DFT results

r²SCAN run on MgAgGaTe3 (space group Cm) finished: lowest optical phonon frequency at Γ (imaginary shown as negative) = 31.64 cm^-1
GGA-PBEsol run on Cd3SSeTe (space group Imm2), on the lattice of Hg3SSeTe finished: calculated minimum direct energy gap = 0.405 eV
MACE-MPA-0 (machine-learned potential) run on vacancy-ordered double perovskite Cs₂HfCl₆ finished: formation energy = -2.17 eV/atom
HSE12s run on Al2Ir (space group Pmmm) finished: electronic density of states near the Fermi level (within about 0.2 eV) = 0.241 states/eV per atom